Relaxed structures from a DFT study of the aqueous oxidation of the Si-Ge bond of SiH(GeH3)2-GeH3 (a cluster model of SiGe) by H2SO5; 3 further explicit waters, its parts already together, one-step oxidation

They can include metastable forms and fragments. Learned potentials proposed many of the starting structures.

The reactants' complex (3 Ge, 18 H, 8 O, 1 S and 1 Si atoms, singlet), relaxed in B3LYP-D4 in a continuum of water:
31
pbc="F F F"
Ge -2.15 1.27 2.376
Si -0.294 -0.189 2.781
Ge -0.217 -2.043 1.267
Ge 1.795 0.988 2.774
O 0.347 1.836 -0.387
O -0.624 0.786 -0.523
S -1.656 1.092 -1.787
O -0.793 1.284 -2.955
O -2.378 -0.168 -1.78
O -2.422 2.265 -1.442
O -0.674 -2.374 -2.592
O 1.02 -0.599 -3.263
O 2.395 0.225 -1.223
H -1.708 2.594 1.726
H -3.206 0.604 1.471
H -2.837 1.617 3.719
H -0.477 -0.757 4.148
H 0.134 -3.338 2.036
H 0.858 -1.85 0.179
H -1.573 -2.266 0.567
H 2.727 0.455 1.666
H 1.598 2.501 2.548
H 2.525 0.805 4.124
H 1.166 1.366 -0.699
H 0.438 -1.414 -2.992
H -1.374 -1.772 -2.259
H -0.408 -2.9 -1.82
H 0.362 0.163 -3.285
H 2.516 -0.399 -0.486
H 3.276 0.594 -1.403
H 1.635 -0.376 -2.484

The products' complex (3 Ge, 18 H, 8 O, 1 S and 1 Si atoms, singlet), relaxed in B3LYP-D4 in a continuum of water:
31
pbc="F F F"
Ge 0.615 2.328 -2.498
Si 0.186 -0.006 -2.171
Ge 2.179 -1.258 -1.745
Ge -2.77 -0.394 -1.2
O -0.928 -0.223 -0.917
O 1.501 1.216 1.354
S 0.335 1.905 1.914
O -0.778 1.892 0.766
O 0.544 3.316 2.167
O -0.237 1.189 3.057
O 1.893 -1.412 1.933
O -0.394 -1.991 1.014
O -1.853 -0.999 2.838
H 1.531 2.901 -1.402
H 1.313 2.52 -3.862
H -0.704 3.128 -2.508
H -0.454 -0.543 -3.405
H 1.849 -2.668 -1.218
H 2.945 -1.399 -3.078
H 3.099 -0.552 -0.733
H -3.111 0.696 -2.221
H -2.95 -1.816 -1.737
H -3.354 -0.163 0.193
H -0.538 -1.361 0.248
H -0.792 1.033 0.259
H 1.86 -0.439 1.762
H 2.623 -1.744 1.388
H 0.571 -1.822 1.362
H -1.025 -1.659 1.769
H -1.325 -0.18 3
H -1.83 -1.494 3.672

The reactants' complex (3 Ge, 18 H, 8 O, 1 S and 1 Si atoms, singlet), relaxed in B3LYP-D4 in a continuum of water:
31
pbc="F F F"
Ge -0.127 3.044 -2.576
Si -1.844 1.902 -1.366
Ge -1.271 1.905 0.955
Ge -2.105 -0.301 -2.258
O 1.582 -2.184 -1.254
O 1.534 -2.878 0.006
S 0 -3.144 0.472
O -0.553 -1.751 0.789
O -0.739 -3.675 -0.628
O 0.197 -3.915 1.662
O 2.258 0.193 -0.509
O 2.697 0.031 2.169
O 0.152 -0.878 3.024
H 1.217 2.31 -2.385
H -0.434 3.091 -4.088
H 0.047 4.494 -2.076
H -3.129 2.637 -1.533
H -1.457 3.322 1.543
H -2.149 0.933 1.771
H 0.202 1.503 1.151
H -0.733 -0.972 -2.443
H -2.972 -1.19 -1.344
H -2.79 -0.224 -3.641
H 0.097 -1.545 3.731
H -0.263 -1.382 1.74
H 2.412 0.168 0.472
H 1.827 -1.234 -0.961
H 3.356 -0.654 2.36
H 1.862 -0.306 2.556
H -0.424 -0.146 3.303
H 1.551 0.845 -0.644
